Calculated properties

COOH on Si-terminated RhSi(011) in the MnP structure, indexed with b < a < c; r2SCAN+rVV10//rev-vdW-DF2 (remark: the same calculation in rev-vdW-DF2 missed its lab check); E_form (ref. H2O(g), CH4(g), H2(g)) 1.23 eV
pseudomorphic Al0.25Ga0.75N on GaN(0001), Al atom (bonded to 4 N at 1.90 to 1.91 Å; 3.4 Å from the defect's centre; 1.0 Å into the Al0.25Ga0.75N from the interface at the N face (000-1) of GaN) at interstitial H (charge +1; 0.2 Å into the GaN from the interface at the N face (000-1) of GaN) in a stack; PBEsol ΔSCF on HSE06 geometries (remark: atoms' shifts narrowly missed their lab check; one small model of the interface; the alloy is an ordered stand-in; the frozen core made Al's shifts 12% off in test molecules); E_B(Al 2p) − ⟨E_B⟩(Al 2p inside defect-free Al0.25Ga0.75N) 0.34 eV; initial-state contribution to the Al 2p core-level shift relative to the mean line position inside defect-free Al0.25Ga0.75N 0.34 eV; total Al 2p BE shift minus its initial-state part (ref. mean line inside defect-free Al0.25Ga0.75N) 0.00 eV
one Al atom on free-standing monolayer h-BN with a 21.8° tilt boundary of pentagons and heptagons, with N-N bonds; RPBE on r2SCAN+rVV10 geometries (remark: the same calculation in r2SCAN+rVV10 missed its lab check; the highest hop lies on one face, not in the crossing); saddle-point energy for permeation relative to the free atom 0.30 eV; transition-state energy for passing through the sheet, relative to an adatom on the pristine sheet 0.26 eV
reaction BClI(g) + e⁻ → BI(g) + Cl⁻(g); B2GP-PLYP-D3(BJ)//ωB97X-D3(BJ) (remark: not checked against measurements); reaction threshold energy from thermochemistry at 0 K 0.28 eV
ZrO2 in the tetragonal P42/nmc structure with Gd replacing 6.25% of the cations, charge-balanced by vacancies on 1.56% of the O sites, in-plane lattice fixed to the polar phase's (001) plane at -1% biaxial strain, most stable orientation of this phase, one Zr30Gd2O63 special quasirandom structure; r²SCAN (remark: not checked against measurements; 4f levels left out); theoretical electronic band gap (counting any defect levels) 4.56 eV
the gas-phase dissociative ionization e⁻ + PbO2 → PbO⁺ + O + 2 e⁻; CCSD(T)//ωB97X-D3(BJ) (remark: not checked against measurements; a large triples correction); reaction threshold energy from thermochemistry at 0 K 11.03 eV
MoO(NH2)Cl* + H* → MoO(NH2)* + HCl* on the Mo/N-terminated β-Mo2N(001) surface; r2SCAN+rVV10//rev-vdW-DF2 (remark: the same calculation in rev-vdW-DF2 missed its lab check; only an estimate, as no saddle converged); activation barrier from reactants adsorbed at infinite separation 3.57 eV
Ru (0001), bare, reaction hexyne → C6H9* + H* (by C-H scission; hexyne = 3-hexyne), 1.01 nm² periodic slab model; r2SCAN+rVV10 (remark: not checked against measurements); reaction energy from the separated reactants to the adsorbed products, with the surface annealed -3.83 eV
wurtzite-type ZnO with magnesium on 25% of the cation sites, segregated to every second (0001) plane, variable-cell relaxation to zero stress, Zn36Mg12O48 supercell, single-domain state; r2SCAN+rVV10 (remark: this method missed its lab check); piezoelectric coefficient d33 14.2 pm/V; piezoelectric coefficient d31 -6.6 pm/V; piezoelectric coefficient d15 -12.2 pm/V; effective piezoelectric coefficient d33,f of a clamped film along c 6.93 pm/V
IrYGe2 (space group Immm, No. 71), r2SCAN-relaxed structure, a < b < c; r2SCAN+SOC; Sharvin conductance per unit area through the (111) plane 0.386 ×10¹⁵ S/m²
first transition state in the aqueous cleavage of the Al-O bond of Al(OH)2(H2O)-OSi(OH)3 (a cluster model of a silicate of Al) by HF2⁻ with NH4⁺, 3 further explicit waters, etchant at 1 mol/L, its parts already together, a path on which the metal first binds the new group; at this point: Al-F forms and H transfer; ωB97M-V/SMD//B3LYP-D4; bond order (Wiberg) of the Al–O linkage to the departing fragment 0.56; IAO partial charge of the central Al 1.53 e; IAO atomic charge on the departing O atom -1.06 e; Wiberg bond index (WBI) for the incipient Al–F bond 0.14
reaction Ni(tmeda)(C2H5)Cl* + H* → Ni(tmeda)Cl* + C2H6* on Al/Ni-terminated NiAl(110), tmeda: tetramethylethylenediamine; harmonic transition-state theory on RPBE//rev-vdW-DF2 (remark: further bonds break past the saddle); lg(k_f/s⁻¹) at 200 °C, site-normalised, unit coverages 4.5; lg(k_f/s⁻¹) at 300 °C, site-normalised, unit coverages 6.1; lg(k_f/s⁻¹) at 400 °C, site-normalised, unit coverages 7.2; log10 of the reverse rate constant in s⁻¹ at 300 °C, per site at unit coverages -7.7
gaseous IrH2F, name: fluorodihydridoiridium; B2GP-PLYP-D3(BJ)//ωB97X-D3(BJ) (remark: not checked against measurements); vertical IP 9.63 eV; adiabatic ionisation energy 9.50 eV; electron affinity at the fixed neutral geometry 1.06 eV; adiabatic electron affinity (AEA) 2.37 eV; E(neutral) − E(anion) at the anion's equilibrium geometry 2.64 eV
4H-SiC, carbon-site niobium, 4H, C(k) site, charge state +2, 1 unpaired electron, off-center Nb, free-carrier scattering neglected, defect concentration 1×10²⁰ cm⁻³, directionally averaged; r2SCAN + T-matrix and Boltzmann transport (remark: this method missed its lab check on dopants that give free carriers; the defect's scattering is probably a little low; leaves out scattering by the defect's spin or reorientation); k_L (T = 300 K, boundary scattering length 20 nm) 20.0 W/m-K; k_L (T = 300 K, boundary scattering length 100 nm) 35.5 W/m-K; k_L (T = 300 K, boundary scattering length 1000 nm) 57.1 W/m-K
gas-phase dissociative electron attachment e⁻ + Si(allyl)Me3 → Si(allyl)Me2 + CH3⁻; B2GP-PLYP-D3(BJ)//ωB97X-D3(BJ) (remark: not checked against measurements); reaction threshold energy from thermochemistry at 0 K 3.88 eV
monolayer SnSe (SnS type), zigzag strain: +2%, armchair axis: fixed, ions relaxed, initial structure: polar; PBEsol (remark: not checked against measurements; the polar form is unstable; another form is lower than the polar one); armchair lattice constant 4.236 angstrom; zigzag lattice constant 4.322 angstrom; geometric thickness (between the outermost planes of atomic centers) 2.68 angstrom; in-plane polar displacement of the cations along the armchair (AC) direction 0.078 angstrom; in-plane electric polarisation (P_2D) 73 pC/m; cation effective charge over the full polar displacement 5.3 e